Within r²SCAN, a dilute Ru solute in Y4Si3 (I-43d) is found to have a heat of solution of Ru on Si's site of 0.75 eV, a heat of solution of Ru on Si's site at saturation of 1.76 eV and a change of volume by one atom of Ru on Si's site of -3.2 Å³.